Q: What does r²SCAN give for monoclinic Cu6La (No. 14)?
A: The states at the Fermi level is 0.42 per eV per atom.

Q: What does r²SCAN give for hexagonal In3Mg3Ni2Pd (No. 189)?
A: The states at the Fermi level is 0.39 per eV per atom.

Q: What does r²SCAN give for orthorhombic GeMoPt2Si2 (No. 26)?
A: The states at the Fermi level is 0.19 per eV per atom.

Q: What does r²SCAN give for Ta2Mo3 (P4/mmm)?
A: The states at the Fermi level is 0.47 per eV per atom.

Task: estimate the r²SCAN result for orthorhombic La2PtSi3 (No. 69).
Answer: states at the Fermi level 0.62 per eV per atom

Q: What does r²SCAN give for cubic CdHoNi4 (No. 216)?
A: The states at the Fermi level is 0.52 per eV per atom.

Task: estimate the r²SCAN result for tetragonal Ir2NbSrZr (No. 119).
Answer: states at the Fermi level 0.55 per eV per atom

Q: What does r²SCAN give for ZnGa2AlAs4 (I-42m)?
A: The states at the Fermi level is 0.33 per eV per atom.

Q: What does r²SCAN give for orthorhombic Hf3Mn4Si4 (No. 71)?
A: The states at the Fermi level is 0.40 per eV per atom.

Task: estimate the r²SCAN result for stibiopalladinite (Pd5Sb2).
Answer: states at the Fermi level 0.32 per eV per atom

Task: estimate the r²SCAN result for CaLaNi (Cmcm).
Answer: states at the Fermi level 0.85 per eV per atom

Task: estimate the r²SCAN result for HfPd2Pt (I4/mmm).
Answer: states at the Fermi level 0.33 per eV per atom

Q: What does r²SCAN give for cubic Al20Ti2Yb (No. 227)?
A: The states at the Fermi level is 0.35 per eV per atom.

Task: estimate the r²SCAN result for triclinic Ag8AlSn2 (No. 2).
Answer: states at the Fermi level 0.26 per eV per atom

Task: estimate the r²SCAN result for orthorhombic AgBaCaZn (No. 38).
Answer: states at the Fermi level 0.71 per eV per atom

Task: estimate the r²SCAN result for tetragonal MnPt14Ti (No. 123).
Answer: states at the Fermi level 1.11 per eV per atom

Q: What does r²SCAN give for Ti3NiPt2 (Cmmm)?
A: The states at the Fermi level is 0.67 per eV per atom.

Task: estimate the r²SCAN result for FeCo2Pt6 (C2/m).
Answer: states at the Fermi level 0.67 per eV per atom

Task: estimate the r2SCAN+rVV10 result for hexagonal Bi2La6Pt (No. 189).
Answer: states at the Fermi level 0.69 per eV per atom

Q: What does r²SCAN give for tetragonal AgCa2Cu3Sn4 (No. 115)?
A: The states at the Fermi level is 0.36 per eV per atom.

Q: What does r²SCAN give for hexagonal Au2Ga3Mg3Pd (No. 189)?
A: The states at the Fermi level is 0.34 per eV per atom.

Q: What does r²SCAN give for ZrTiRh2 (Cmcm)?
A: The states at the Fermi level is 0.49 per eV per atom.

Q: What does r²SCAN give for orthorhombic Au2PdZn6 (No. 71)?
A: The states at the Fermi level is 0.30 per eV per atom.

Task: estimate the r²SCAN result for orthorhombic ordered W0.1875Mo0.8125 (No. 38).
Answer: states at the Fermi level 0.48 per eV per atom